Simulation summary

Formula & Symmetry & Case & Method & Remark & Result \\
\hline
tetragonal bilayer strontium ruthenate & - & - & EV93 & - & density of states within about 0.4 eV of the Fermi level 0.332 states/eV per atom; spin polarisation near the Fermi level -49.18 %; largest spin moment on one atom 1.410 μB \\
Na2CuSbS4 & #121 & - & PET-MAD-S 1.6 (machine-learned potential) & - & bulk modulus 39 GPa \\
Hg2Sn2SeTe3 & #12 & on the lattice of Pb2Sn2SeTe3 & DFT-r2SCAN & - & mean distance to the nearest neighbour 3.049 Å; mean distance from the Hg site to its 6 nearest neighbours 3.196 Å \\
K2BaSiSe4 & #121 & - & SG4 & - & volume 33 Å³ per atom \\
Y2ScAlO6 & R-3 & - & DFT-PBEsol & - & bulk modulus 155 GPa \\
MgRh4CoGa2 & #123 & +3.6% shear strain between [001] and [110] & DFT-PBEsol & - & mean distance to the nearest neighbour 2.548 Å; shortest distance from Rh to its first shell of neighbours 2.533 Å; longest distance from Rh to its first shell of neighbours 3.107 Å \\
AsOF & #4 & -0.5% biaxial strain in the (010) plane & HSE12 & - & calculated band gap 5.4 eV \\
MgMnSe2 & #123 & at 2.5 GPa & DFT-PBEsol & not the ground state & net magnetic moment 1.1 μB per atom \\